Computed values

DFT (r2SCAN) gives TiNb3Al20 (P312, trigonal) a density of 3.74 g/cm^3, a formation energy with respect to competing phases of 89 meV atom⁻¹, an energy of cohesion of 4.22 eV per atom and a DOS at the Fermi level of 0.45 per eV per atom.
DFT (r2SCAN) predicts that ZnSc8Ti9N18 (P4/mmm, tetragonal) has an optical transmission window width above the lowest-energy plasmon of 0.02 eV, a hyperbolic bandwidth of 0.00 eV, a C* value in CIELAB colour space of 7, a lightness L* of 51, a CIE a* of -2 and a CIE b* of -7.
an optimally tuned hybrid (PBE-based, with a spin-orbit correction) gives Hg(IO3)2 (Pca2_1, orthorhombic) a calculated E_g^dir − E_g (optimally tuned hybrid) of 0.00 eV.
DFT (r2SCAN) predicts that ZnBe2Te3 (I-4m2) (temperature: 300, grain: 20) has a κ_L along the highest-κ direction at room temperature (r2SCAN, BTE) of 23.46 W m-1 K-1, a mean κ_lat at room temperature with no phonon–isotope scattering (r2SCAN phonon BTE) of 22.86 W m-1 K-1, a four-phonon (4ph) share of scattering among the phonons responsible for heat transport at room temperature from the Peierls–Boltzmann equation in r2SCAN of 8.4 %, a thermal-conductivity-weighted median phonon mean free path at room temperature from r2SCAN BTE calculations of 115.2 nm, a κ_L along a at room temperature (BTE, r2SCAN) of 23.46 W m-1 K-1 and a κ_lat,b (300 K, BTE, r2SCAN) of 23.46 W m-1 K-1.